DFT-HSE06 predicts that the C_S–V_S pair in molybdenite (MoS2) (P63/mmc) (C_3v-symmetric center with charge 0, 2H host at measured lattice parameters) has an average C–Mo bond length over 3 bonds to the defect C of 1.952 Å.